Computed values

1. the gas-phase reaction Ti2I8 → 2 TiI4: PBE0-D3(BJ) (remark: not checked against measurements) dissociation enthalpy at 298 K 24.1 kJ/mol, reaction entropy at 298 K and 1 bar 148 J/(mol K)
2. V2N [#162], interstitial Co (Co_i): optB86b-vdW on r²SCAN geometries (remark: not checked against measurements) solution energy (against bulk Co) 3.17 eV